Computed values

Crystal  System  Theory  Remark  Free surface segregation energy E_seg (bulk Mo substitutional reference, as-cleaved solute site, exothermic negative) [eV]
Sc at the Σ13 (431)[-111] symmetric tilt grain boundary in bcc Mo  one solute atom per 1.01 nm²  DFT-r2SCAN  not checked against measurements  -1.10